C15H10BF2N3O2 (P-1) | r2SCAN+rVV10 | volume 10 Å³/atom
Na8As2Se (C2/m) | r2SCAN+rVV10 | volume 24 Å³/atom